Computed values

Compound	Symmetry	Functional	Formation energy from the elements [eV per atom]
K3RuO3	P42/mnm	r²SCAN	-1.39